Calculated properties

With DD-RSH-CAM, we obtain for a Ru_Cd center in zinc-blende CdTe in F-43m a distance from the Ru atom to its nearest neighbour, Te (charge +2) of 2.52 Å, a displacement of the Ru atom from the lattice site (charge +2) of 0.08 Å, a distance from the Ru atom to its nearest neighbour, Te (charge +1) of 2.71 Å, a displacement of the Ru atom from the lattice site (charge +1) of 0.03 Å, a distance from the Ru atom to its nearest neighbour, Te (charge 0) of 2.75 Å and a displacement of the Ru atom from the lattice site (charge 0) of 0.03 Å.